Simulation summary

one-shot HSE06 on r2SCAN+rVV10 orbitals and geometries run on antipolar Pbca ZrO₂ (010) slab in vacuum (6 cation layers), indices based on a 10.1 × 5.3 × 5.1 Å unit cell, -1.5% in-plane biaxial strain, no adsorbates (remark: this method missed its lab check; the k-mesh can miss a band edge) finished: E_vac − E_VBM(bulk) averaged over both surfaces = 8.99 eV
one-shot HSE06 on r2SCAN+rVV10 orbitals and geometries run on freestanding HfO₂ membrane with (111) faces and 5 cation layers, derived from the polar oIII polymorph (Pca2_1), c as the polar axis, unpassivated (remark: not checked against measurements; the k-mesh can miss a band edge) finished: ionisation energy EI on the P+ side = 5.76 eV, ionization potential (IP) of the negative polar face = 7.99 eV, E_vac − E_CBM at the positive polar face = 1.77 eV, electron affinity of the negative polar surface = 4.00 eV, computed energy band gap (counting any surface states) = 3.99 eV